We ran harmonic transition-state theory on optB88-vdW//rev-vdW-DF2 on the surface reaction CCC_ads → C2_ads + C_ads at the Al-terminated (100) surface of RuAl (remark: the same calculation in rev-vdW-DF2 missed its lab check on barriers) and found that its base-10 logarithm of the forward reaction rate constant in s⁻¹ at 200 °C is -1.9, its base-10 logarithm of the forward reaction rate constant in s⁻¹ at 300 °C is 0.7, its base-10 logarithm of the forward reaction rate constant in s⁻¹ at 400 °C is 2.5 and its log₁₀(k_−1/s⁻¹), reverse step, per site with θ = 1 for each reacting adsorbate, T = 300 °C is 1.0.
When RuO4 adsorbed on a free monolayer of MoS2 (coverage 0.72 per nm², intact) is calculated with RPA+rSE@PBEsol//r²SCAN+rVV10 (remark: not checked against measurements), the binding energy to the surface (negative if bound) is -0.34 eV.